DFT results

With r2SCAN meta-GGA, we obtain for the (001) surface of TiAl2 in Immm a workfunction of 3.8 eV. Calculations on PtRh₂S₄(100) surface in C2/m with r2SCAN+rVV10 yield a workfunction of 5.4 eV.